First-principles data

## an isolated pair of neutral S and Se atoms, lowest electronic state found, spin-unrestricted
scalar-relativistic PBE0 results
remark: unlike r2SCAN's
Nα − Nβ at R = 0.35 Å: 2